(2×2)-O/Ru(0001) (0.25 ML, hcp hollow), surface Ru atom (bonded to 9 Ru, and to 2 O of the adsorbate; 1.3 Å below the adsorbate-free surface's top heavy atom) beside intact adsorbed RuO4, adsorbate coverage of 0.99 per nm² by r2SCAN+rVV10 (remark: partly dissociated, with a bond stretched by over 18%; at best metastable, as a reacted form is lower) → minimum bond distance r_min(Ru–Ru) 2.54 Å, upper end of the Ru–Ru bond-length range 2.74 Å, bond length between surface Ru and adsorbate O 2.15 Å